Ta<sub>7</sub>Nb<sub>5</sub> (Cmmm, #65) / GGA-PBEsol / density of states within about 0.4 eV of the Fermi level 1.349 states/eV per atom
cubic scandium(III) nitride, neutral vacant N site, supercell of 32 atoms / r²SCAN / density of states within about 0.4 eV of the Fermi level 0.104 states/eV per atom
CoAsTe(001) surface (P2<sub>1</sub>3, #198), 14.8 Å thick layer / HSE / calculated smallest direct gap 1.087 eV
Y<sub>6</sub>As<sub>2</sub>Sb<sub>3</sub>Bi (P-1, #2) / HSE / density of states within about 0.4 eV of the Fermi level 0.094 states/eV per atom
FeCo4Ni8 (C2/m), (110) surface, 9.5 Å film / LDA / magnetic moment 1.13 μB per atom
MgLa<sub>9</sub>Sn<sub>2</sub> (P4/mmm, #123), neutral Mg on the La site (site 2 of 4), 24-atom supercell, elemental reference states / r²SCAN / formation energy 0.52 eV
FeAl (iron monoaluminide) (Imma, #74), neutral vacant Al site, supercell of 36 atoms / GGA-PBEsol / mean outward shift of the defect site's first shell of neighbours -0.053 Å / largest shift of a host atom 0.164 Å
ZnSnSbBi, (11-20)-oriented film, roughly 9 angstroms thick, using the ordered phase's crystallographic axes, outermost bismuth atoms replaced by arsenic / HSE / calculated smallest direct gap 0.754 eV
SrScAs (I4/mmm), Ba substituting for Sr, 1 in 10 / GGA-PBEsol / density of states within about 0.4 eV of the Fermi level 1.085 states/eV per atom
orthorhombic copper germanium selenide (Imm2, #44), As replacing Se (next to 3 Cu and 1 Ge), 1 out of 15 / MACE-MPA-0 (machine-learned potential) / substitution energy 0.77 eV
Ag<sub>2</sub>CuSnS<sub>4</sub> (I-4, #82), Al replacing Sn, 1 out of 4 / r2SCAN+D3(BJ)-ATM / substitution energy -1.23 eV
Fe4Pt3Pd2 (C2/m) / MACE-MPA-0 (machine-learned potential) / volume 14.3 Å³ per atom
Cs<sub>2</sub>TiSb<sub>2</sub> (Ibam, #72), neutral vacant Sb site, supercell of 30 atoms / PBEsol0 / calculated widest gap near the Fermi level 1.491 eV / calculated gap between filled and empty levels 1.491 eV / net spin moment of the cell 1 μB / largest spin moment on one atom 1.073 μB
ScInO(10-11) surface (R-3m, #166), 5.9 Å thick layer / MACE-MPA-0 (machine-learned potential) / surface energy 0.60 J/m²
TiMo3 (Cmmm), (010) surface, 11.2 Å film / TASK / work function 4.11 eV
Ti<sub>6</sub>C<sub>5</sub>O(010) surface (C2/m, #12), 4.5 Å thick layer / r²SCAN / mean distance to the nearest neighbour 2.110 Å / distance between the film's outermost nuclei 3.061 Å / shortest distance between two atoms 2.063 Å
Sn3Si3CGe5 (Cm), Bi substituting for Ge (site 1 of 5), 1 in 15 / r²SCAN / substitution energy 1.50 eV
Mg<sub>2</sub>Ag<sub>4</sub>Ga<sub>2</sub>OF<sub>13</sub> (Pm, #6), middle dopant pair / GGA-PBEsol / calculated widest gap near the Fermi level 1.086 eV / calculated gap between filled and empty levels 0.042 eV
FeRh5Ga4 (P4/mmm), (110) surface, 4.2 Å film / r²SCAN / surface energy 1.71 J/m²
SrCuGaSi<sub>2</sub> (I-4m2, #119), neutral C interstitial defect, supercell of 25 atoms / r2SCAN+D4 / density of states within about 0.4 eV of the Fermi level 0.264 states/eV per atom
CoPtNi<sub>2</sub>(100) surface (I-4m2, #119), 3.6 Å thick layer / r²SCAN / mean distance to the nearest neighbour 2.446 Å / distance between the film's outermost nuclei 1.880 Å / shortest distance between two atoms 2.414 Å
LaSc<sub>2</sub>Al<sub>2</sub>(100) surface (P4/mbm, #127), 4.3 Å thick layer / HISS+SOC / work function 3.92 eV
Sr<sub>2</sub>ZnNAs(100) surface (P2<sub>1</sub>/m, #11), 13.0 Å thick layer / PBEsol+U / calculated band gap 0.44 eV
CaRh<sub>6</sub>As<sub>4</sub> (P-6m2, #187), P replacing As (9-fold site), 1 out of 12 / HSE / substitution energy -0.63 eV